DFT results

| Crystal | Method | Remark | Result |
|---|---|---|---|
| surface reaction Al(CH3CH(CH2)CH3)Cl2(ads) → Al(CH3CH(CH2)CH3)Cl(ads) + Cl(ads) on IrAl(110) with Al/Ir termination | RPBE//rev-vdW-DF2 | this method puts whole depositions too far uphill | energy change of the surface reaction, each species adsorbed on its own 0.02 eV |
| SiF adsorbed on Si-terminated C54-TiSi2(111) | rev-vdW-DF2 | - | shortest adsorbate-surface Si-Si bond length 2.36 Å; minimum adsorbate–surface Si–Ti distance 2.56 Å; internal F-Si bond length of the adsorbate 1.62 Å |